Calculated properties

Task: estimate the r2SCAN+rVV10 result for orthorhombic K2InSb (Pbcm).
Answer: heat of formation -0.51 eV per atom

Q: What does r2SCAN meta-GGA give for tetragonal TiMnAl6 (P4/mmm)?
A: The B0 is 109 GPa.

Task: estimate the r2SCAN meta-GGA result for orthorhombic Y2In5Sn (Pbam).
Answer: nearest-neighbour Y–Sn distance 3.20 Å and distance between nearest indium atoms 3.23 Å

Task: estimate the r2SCAN meta-GGA result for monoclinic Y2Ir2Cu (C2/c).
Answer: V/N 19.6 Å^3/atom

Q: What does r2SCAN meta-GGA give for Sr5Ga6 (Cmmm)?
A: The imaginary part of the interband dielectric function at 3 eV is 8.5 and the imaginary part of the interband dielectric function at 5 eV is 5.4.

Q: What does r2SCAN+rVV10 give for tetragonal SrTe3 (P-421m)?
A: The bandgap pressure coefficient αP is -42.2 meV/GPa, the calculated volume deformation potential of the band gap aV is 1.39 eV and the B is 33.0 GPa.

Q: What does r2SCAN meta-GGA give for tetragonal Pt2NiSn (I4/mmm)?
A: The real dielectric function ε1(633 nm) is -4.6 and the optical dielectric constant (imaginary part, 633 nm) is 20.

Task: estimate the r2SCAN+rVV10 result for rhombohedral Th5Sb4As (R-3m).
Answer: calculated bandgap 0.00 eV

Task: estimate the r2SCAN meta-GGA result for tetragonal LiAg2PS4 (I-42m).
Answer: me* 0.40 m_e

Q: What does r2SCAN meta-GGA give for orthorhombic Ca2ZnGe3 (Pmm2)?
A: The ρλ figure of merit along the worst transport axis is 39.3 ×10⁻¹⁶ Ω m².

Q: What does r2SCAN meta-GGA give for orthorhombic ZrIrAl (Pnma) (remark: metallic, and in good metals electrons carry most of the heat)?
A: The B/G ratio is 4.23, the longitudinal wave speed cL is 4.75 km s⁻¹, the transverse elastic wave velocity vt is 2.01 km s⁻¹, the Debye sound velocity vD is 2.27 km s⁻¹, the Debye temperature is 262 K and the minimum lattice contribution to the thermal conductivity is 0.73 W/(m·K).

Task: estimate the r2SCAN+rVV10 result for monoclinic Tl2AgNpBr8 (P2/m).
Answer: m(Np) 2.96 μB

Task: estimate the r2SCAN+rVV10 result for BaIn2ThCl8 (Pmmm).
Answer: me* 11.00 m_e

Q: What does r2SCAN meta-GGA give for the 193Ir Mössbauer effect in orthorhombic Ir2SnSb (Pmc21)?
A: The average Mössbauer isomer shift (IS) referenced to iridium metal is -0.94 mm/s.

Q: What does r2SCAN+U give for LiIn2PuI6 (R3)?
A: The magnitude of the Pu spin magnetic moment with spin-orbit coupling is 4.76 μB and the total ms (with SOC) is 4.86 μB per formula unit.

Q: What does r2SCAN+U give for monoclinic BaCrF7 (P21/c)?
A: The heat of formation is -2.96 eV per atom.

Q: What does r2SCAN+rVV10 give for rhombohedral Ra3MnThS6 (R-3c)?
A: The S quadrupolar coupling constant CQ (absolute value) is 2.63 MHz and the highest NQR transition frequency for S is 1.36 MHz.

Q: What does r2SCAN meta-GGA give for PtAgIn4 (P4/mmm)?
A: The absorption cross section per particle volume (C_abs/V) for a small sphere immersed in water, 400 to 700 nm is 13 μm²/μm³ and the absorption cross section per particle volume (C_abs/V) for a small sphere immersed in water, 700 to 1350 nm is 3.8 μm²/μm³.

Q: What does r2SCAN meta-GGA give for Rb2PbCdCl6 (Fm-3m)?
A: The r²SCAN bandgap excluding SOC is 2.98 eV.

Q: What does r2SCAN+U give for triclinic Li5Fe3Sn2O10 (P-1)?
A: The heat of formation is -1.94 eV per atom.

Q: What does r2SCAN shifted to the HSE06 gap give for monoclinic NaGeSbO5 (C2/c)?
A: The index of refraction at 589 nm approximately perpendicular to the bc-plane is 1.78, the nb(589 nm) is 1.80 and the 589 nm refractive index for polarization 5° off the c-axis is 1.80.

Q: What does r2SCAN meta-GGA give for tetragonal Ba2PdZn3Ge4 (P-4m2)?
A: The Pd quadrupolar coupling constant CQ (absolute value) is 27.9 MHz and the highest NQR transition frequency for Pd is 8.38 MHz.

Q: What does r2SCAN meta-GGA give for hexagonal Nd5Co19B6 (P6/mmm)?
A: The imaginary part of the interband dielectric function at 3 eV is 16 and the imaginary part of the interband dielectric function at 5 eV is 7.4.

Q: What does r2SCAN meta-GGA give for triclinic AgIrO3 (P-1)?
A: The n(Ag 4d) per atom summed over filled states is 9.8, the occupied Ag 4d band centre relative to EF is -2.86 eV, the n(Ir 5d) per atom summed over filled states is 6.5, the occupied Ir 5d band centre relative to EF is -4.25 eV, the n(O 2p) per atom summed over filled states is 4.9 and the occupied O 2p band centre relative to EF is -4.76 eV.